First-principles data

According to HISS, the H_i–F_O complex in monoclinic HfO2 in P21/c (on the O site with 3 Hf neighbours at a mean 2.08 Å, net spin 1 μB at charge -1 and 0 μB at charge -2, in a metastable form at charge -2) (remark: one charge is never the lowest (negative U); the host also self-traps holes; such values missed their lab check) has a vertical emission energy if radiative (hole capture at charge -2) of 5.59 eV.